- zinc blende Al0.75Sc0.25N with Be on 8.33% of the cation sites and O on 8.33% of the anion sites, stress-free, one quasi-random Al32Sc12Be4N44O4 cell: HSE06 on r2SCAN+rVV10 geometries (remark: this method missed its lab check) calculated band gap (counting any defect levels) 4.0 eV
- gas-phase ion-pair formation e⁻ + Si(NMe2) → Si⁻ + NMe2⁺ (rearranged) + e⁻: B2GP-PLYP-D3(BJ)//ωB97X-D3(BJ) (remark: not checked against measurements) thermochemical threshold energy at 0 K 8.42 eV
- AlClI2* → AlClI* + I* step on the (101) face of Al/Cu-terminated θ-CuAl2: harmonic transition-state theory on r2SCAN+rVV10//rev-vdW-DF2 (remark: the same calculation in rev-vdW-DF2 missed its lab check on barriers) log10 of the forward rate constant in s⁻¹ (200 °C) 12.3, log10 of the forward rate constant in s⁻¹ (300 °C) 12.4, log10 of the forward rate constant in s⁻¹ (400 °C) 12.4, log10 of the backward rate constant in s⁻¹ (300 °C, per site at unit coverages) 11.0, log10 of the reaction probability per collision from the gas (300 °C) 0.0
- a free-standing (001) film of 8 cation layers cut from tetragonal (P42/nmc) Hf0.5Zr0.5O2, indexed on a 3.6 × 3.6 × 5.2 Å cell, Hf and Zr in alternate planes, with 2 H2O taken up on each face per 26 Å² cell: r2SCAN+rVV10 (remark: not checked against measurements; it may have no barrier to the lower form; sensitive to the arrangement of H; only metastable) mean bond length of O bound to 3 cations (at the face with the higher vacuum level) 2.12 Å, mean Bader charge of O bound to 3 cations (at the face with the higher vacuum level) -1.33 e, mean bond length of O bound to 4 cations (at the face with the higher vacuum level) 2.19 Å, mean Bader charge of O bound to 4 cations (at the face with the higher vacuum level) -1.33 e, mean bond length of OH bound to 2 cations (at the face with the higher vacuum level) 2.21 Å, mean Bader charge of OH bound to 2 cations (at the face with the higher vacuum level) -0.68 e
- a single V adatom on Cu(110): transition-state theory on r2SCAN+rVV10 (remark: this method missed its lab check on barriers; the adatom is metastable, as it's lower once it enters or rearranges the surface; the prefactor is assumed, and may be tenfold off) rate per path of exchange with a surface atom (25 °C) 2e+08 s⁻¹, rate per path of exchange with a surface atom (100 °C) 1.3e+09 s⁻¹, rate per path of exchange with a surface atom (250 °C) 1.1e+10 s⁻¹, rate per path of exchange with a surface atom (400 °C) 3.7e+10 s⁻¹
- clean (-111) face of HfO2 in the monoclinic phase, surface Hf atom (bonded to 5 O, and to O of the adsorbate; 1.0 Å below the adsorbate-free surface's top heavy atom) beside intact adsorbed acetone, coverage 0.76 per nm²: r2SCAN ΔSCF on r2SCAN+rVV10 geometries (remark: its lab check passed, but had no case like this; a bond of the surface opens; less sure for a transition metal in a compound) core-level Hf 4f7/2 binding-energy shift (relative to the substrate's own line) -0.28 eV, initial-state part of the Hf 4f7/2 shift (relative to the substrate's own line) -0.45 eV, final-state (screening) part of the Hf 4f7/2 shift (relative to the substrate's own line) 0.17 eV
- α-quartz SiO2(0001) (9.7 geminal silanols per nm²) with 9.7 OH per nm² replaced by F, one impact of a neutral 25 eV Ar atom, incident along the normal, aimed at a point 0.1 Å from the highest Si atom, on a line that passes 0.91 Å from F 1.3 Å above the top and 0.10 Å from Si at the top, slab at 0 K, depths below the host's highest atom, negative above it: r2SCAN molecular dynamics (remark: one trajectory, not a mean) distance from the projectile to its nearest atom (at 63.9 fs) 2.53 Å, distance from the projectile to its nearest atom (at 127.5 fs) 2.85 Å, distance from the projectile to its nearest atom (at 210.1 fs) 3.24 Å, distance from the projectile to its nearest atom (at 251.5 fs) 3.16 Å, distance from the projectile to its nearest atom (at 334.7 fs) 3.47 Å
- dissociation of adsorbed SiH3CH3 into adsorbed CH3 and SiH3 on the Si-terminated NbSi2(10-12) surface precovered with 13.7 silicon atoms per nm², 1.53 nm² cell: r2SCAN+rVV10//rev-vdW-DF2 (remark: the same calculation in rev-vdW-DF2 missed its lab check on clean surfaces' barriers; the layer has a lower arrangement that the search missed; the clean surface was searched harder than the layer; it binds differently on the clean surface) energy of the transition state less that on the clean surface, both relative to the gas 0.82 eV
- a-InGaZnO (In:Ga:Zn = 1:3:2), O vacancy holding one H (charge 0; as H on metal; the missing O was bonded to 2 Ga and 1 Zn; nearest metals Ga at 2.0 Å, Zn at 2.0 Å, Ga at 2.1 Å, Ga at 3.4 Å and Zn at 3.9 Å): HSE06 on r2SCAN geometries (remark: not checked against measurements; a learned potential made the glass; this form is never the stable one in HSE06) standard deviation of the whole ESR pattern from In, Ga and H hyperfine splittings 160.5 mT, standard deviation of the whole ESR pattern from In, Ga and H hyperfine splittings (without the nucleus that adds most) 18.7 mT, participation ratio of the spin (as a share of a cell of about 170 atoms) 0.016
- (111) facet of SrF2, reaction Sr* + 2 F* + 2 NH3(g) → Sr vacancy + SrF2(NH3)2(g) at a top Sr atom (originally bonded to 7 F), 1.29 nm² cell: RPBE//r2SCAN+rVV10 (remark: not checked against measurements) overall reaction energy per atom removed 3.79 eV
- Ru(0001) + 1/4 ML O (hcp hollows, 2×2), band of the C-H stretch of CH bonded to two C and Ru (10 modes per cell) at the reacting site after the step RuCp2 → Ru(C5H5)* + C5H5*, 1.0 nm² cell: GGA-PBEsol (remark: not checked against measurements; the product may have lower forms) infrared intensity (per cell, field normal to the surface) 2.2 km/mol
- bare ZnO(10-10) in the wurtzite structure, ordered monolayer of the carboxylic acid C3H6O2 (R-COOH → RCOO* + H*, R = ethyl, H* on a surface anion), 4.47 molecules per nm², 3 per cell: rev-vdW-DF2 mean number of bonds to the surface 1.33 per molecule, mean bond length from the molecule's O to the surface's Zn 1.96 Å
- a-InGaZnO (In:Ga:Zn = 1:2:1), O atom (bonded to 2 Ga and 2 Zn at 1.85 to 2.17 Å), defect-free, quenched sample 8: r2SCAN with semicore states (remark: such values missed their lab check; a learned potential made the glass) quadrupole coupling C_Q of ¹⁷O -2.04 MHz
- amorphous indium zinc oxide with an atomic In:Zn ratio of 1:2, In atom (bonded to 6 O; 2.57 Å from the defect) at interstitial H (charge +1; as a hydroxyl; nearest metals Zn at 2.2 Å, Zn at 2.5 Å, In at 2.6 Å, In at 2.6 Å and In at 2.8 Å): r²SCAN (remark: such values missed their lab check, which had only other elements; a learned potential made the glass) quadrupole coupling C_Q of ¹¹⁵In -102 MHz, field-gradient asymmetry η 0.33
- potassium in place of an zirconium atom in amorphous Ru50Zr50, mean over sites: r²SCAN (remark: not checked against measurements; a learned potential made the glass; only 1 site gave a value) substitution energy (against bulk K and bulk Zr) 4.45 eV
- entrance-channel complex of the gas-phase TaHF4 + BH3 → TaH2F3 + BH2F exchange reaction, singlet: ωB97M-V//ωB97X-D3(BJ) (remark: not checked against measurements) enthalpy at 298 K relative to the separated reactants -141.9 kJ/mol
- an O vacancy with added N near the interface of Al2O3 on cation-terminated In0.5Ga0.5As(001), 0.1 Å into the In0.5Ga0.5As from interface 1, the upper cation-terminated (001) face of In0.5Ga0.5As against Al2O3: r²SCAN (remark: one site in one model; one charge is only metastable; includes a wider rearrangement of the stack; the same calculation in HSE06 missed its lab check) transition level above valence band of In0.5Ga0.5As (+1/0) 0.29 eV, transition level above valence band of In0.5Ga0.5As (+1/-1) 0.20 eV
- surface reaction SiCl2OCH(CH3)2_ads → SiClOCH(CH3)2_ads + Cl_ads on C54-type TiSi2(131) terminated by both Si and Ti atoms (axis convention a < b < c): RPBE//rev-vdW-DF2 activation barrier from the adsorbed reactant 0.02 eV
- a-InGaZnO (In:Ga:Zn = 1:3:6), O atom (bonded to 4 Zn; to 1 In and 3 Zn without the defect; 3.14 Å from the defect) at interstitial H (charge -1; as a hydroxyl; nearest metals Ga at 2.5 Å, Zn at 2.7 Å, Ga at 2.8 Å, Zn at 2.9 Å and In at 2.9 Å): r²SCAN (remark: such values missed their lab check; a learned potential made the glass; metals trap two of the electrons, and in HSE06 such forms are almost never as stable as charge +1; includes a lasting rearrangement of the glass; the sign means little, as η is near 1) quadrupole coupling C_Q of ¹⁷O -1.80 MHz, field-gradient asymmetry η 0.90
- the reaction SiBrCl2* → SiBrCl* + Cl* on Sc/Si-terminated ScSi(010) (axes c < a < b): rev-vdW-DF2 (remark: this method missed its lab check; the barrier may be too low, as DFT didn't follow the whole path) activation barrier from the adsorbed reactant 0.08 eV
- gaseous RuOBr3, name: tribromooxoruthenium: G0W0@ωB97X-D3(BJ)//ωB97X-D3(BJ) (remark: not checked against measurements) binding energy of occupied level 1 (counted from the highest, with levels of like energy grouped) 9.6 eV, binding energy of occupied level 2 (counted from the highest, with levels of like energy grouped) 9.9 eV, binding energy of occupied level 3 (counted from the highest, with levels of like energy grouped) 10.5 eV, binding energy of occupied level 4 (counted from the highest, with levels of like energy grouped) 10.7 eV, binding energy of occupied level 5 (counted from the highest, with levels of like energy grouped) 10.8 eV, binding energy of occupied level 6 (counted from the highest, with levels of like energy grouped) 11.1 eV
- Si(OH)3-NHSi(NH2)3 + HF reaction in water (Si–N bond breaking, silicon nitride cluster model), 3 further explicit waters, etchant at 1 mol/L, associative path: PBE0-D3(BJ)/SMD//B3LYP-D4 (remark: this method missed its lab check; the change with temperature is unreliable; ωB97M-V's Si-N barriers are far below those from measured etch rates) log10 of the Eyring rate per bond in s⁻¹ (80 °C, 1 mol/L of etchant) 4.5
- diffusion of the interstitial H along the Σ5 (210)[001] symmetric tilt grain boundary in rock-salt TiN: RPBE (remark: not checked against measurements) migration barrier (along [001]) 0.69 eV, migration barrier (along [1-20]) 2.50 eV, migration barrier in the easiest direction minus the bulk's 0.32 eV, migration barrier in the easiest direction minus the bulk's, plus the segregation energy -2.18 eV
- amorphous gallium zinc oxide with an atomic Ga:Zn ratio of 5:1, O atom (neighbours Ga at 1.77 Å (which has 4 O), Ga at 1.79 Å (4 O); 2.09 Å from the defect) at an O vacancy (charge +2; the missing O was bonded to 3 Ga; nearest metals Ga at 1.6 Å, Ga at 2.2 Å, Ga at 2.6 Å, Ga at 3.3 Å and Ga at 3.4 Å), 1 eV broadening, energy scale calibrated to ZnO's measured peak: r2SCAN with a full core hole (remark: not checked against measurements; a learned potential made the glass; includes a lasting rearrangement of the glass) peak cross-section of the O K-edge absorption (the only peak) 1.13 Mb
- aqueous cleavage of the Ge-Si bond of Ge(OH)-Si at a corner of a ten-atom cage cut from silicon and capped with H, as on a (111) face, with Si elsewhere (a cluster model of SiGe) by water, 3 further explicit waters, in pure water, direct path with no adduct: ωB97M-V/SMD//B3LYP-D4 (remark: this method missed its lab check) electronic energy of the reactant complex relative to the separated reactants -34.3 kJ/mol, electronic energy of the transition state relative to the separated reactants (Ge-O forms, Ge-Si breaks and H transfer) 114.2 kJ/mol, electronic energy of the product complex relative to the separated reactants -21.8 kJ/mol
- gaseous CoCl(CO), name: carbonylchlorocobalt: binary-encounter-Bethe (BEB) theory on G0W0 levels//ωB97X-D3(BJ) (remark: not checked against measurements) peak total electron-impact ionization cross section 9.98 Å², electron energy at the peak of the ionization cross section 94 eV
- a shorted capacitor of wurtzite Al0.67Sc0.33N (0001) between Ru(0001) electrodes, 8 cation planes thick, ordered alloy with zigzag chains of the rarer cation, hcp Ru strained to fit the film, abrupt single-domain model, with 1/3 N removed for each outermost cation at its top interface, polarized away from the top interface: LDA on r2SCAN+rVV10 geometries (remark: the same calculation in HSE06 missed its lab check) electron barrier (interface that the polarization points away from) 1.01 eV, electron barrier (interface that the polarization points toward) 1.42 eV, hole barrier (interface that the polarization points away from) 1.78 eV, hole barrier (interface that the polarization points toward) 1.38 eV
- diffusion of the interstitial Cl along the Σ7 (21-30) twin boundary in WC-type TaN: RPBE (remark: not checked against measurements; a path might leave an antisite behind) migration barrier (along [4-510]) 6.43 eV
- ZrO2(-111) (monoclinic, fluorinated surface, 18.0 F/nm²), ligand transfer F* + CCl4 → Cl* + CFCl3, which hands Cl to a top Zr atom (originally bonded to 5 F and 3 O), 1.33 nm² cell: RPBE//r2SCAN+rVV10 (remark: not checked against measurements; other bonds change too; the product has a lower form; the starting site has a lower form; the surface is metastable, as it has a lower form) reaction energy (from the separated reactants to the separated products) 1.28 eV, desorption energy of the gaseous product -0.35 eV
- amorphous Al2O3 capped with amorphous HfO2, O atom (bonded to 3 Hf at 2.04 to 2.36 Å; 4.7 Å from the defect's centre; 3.3 Å into the amorphous HfO2 from the other interface) at an O vacancy (charge 0; 4.1 Å into the amorphous HfO2 from the interface) in a stack: PBEsol ΔSCF on HSE06 geometries (remark: atoms' shifts narrowly missed their lab check; one small model of the interface) core-level O 1s binding-energy shift (relative to the mean line inside the amorphous HfO2 without the defect) -0.35 eV, initial-state part of the O 1s shift (relative to the mean line inside the amorphous HfO2 without the defect) -0.23 eV, final-state (screening) part of the O 1s shift (relative to the mean line inside the amorphous HfO2 without the defect) -0.12 eV
- amorphous HfO2 between TaN(001) electrodes with 4.8 more O per nm², O on N's site (0.9 Å outside the electrode's outer plane; nearest its centre are O at 0.0 Å, Hf at 2.1 Å and Ta at 2.2 Å) in a stack: PBEsol on r2SCAN geometries (remark: atoms' shifts narrowly missed their lab check; one small model of the interface; the stack has a lower, rebuilt form) initial-state Hf 4f binding-energy shift caused by the defect (one atom 2.1 Å from the defect's centre) -0.39 eV, initial-state Ta 4f binding-energy shift caused by the defect (one atom 2.2 Å from the defect's centre, the lower in value of 2 sorts there) -0.10 eV, initial-state Ta 4f binding-energy shift caused by the defect (one atom 2.2 Å from the defect's centre, the higher in value of 2 sorts there) 0.04 eV, initial-state Ta 4f binding-energy shift caused by the defect (one atom 2.3 Å from the defect's centre) -0.04 eV, initial-state O 1s binding-energy shift caused by the defect (mean over 2 atoms 2.6 Å from the defect's centre, the lower in value of 2 sorts there) -0.29 eV, initial-state O 1s binding-energy shift caused by the defect (mean over 2 atoms 2.6 Å from the defect's centre, the higher in value of 2 sorts there) 0.01 eV
- gaseous Si(iPr)Cl3, name: trichloro(isopropyl)silane: binary-encounter-Bethe (BEB) theory on G0W0 levels//ωB97X-D3(BJ) (remark: not checked against measurements) electron energy at the peak of the ionization cross section 70 eV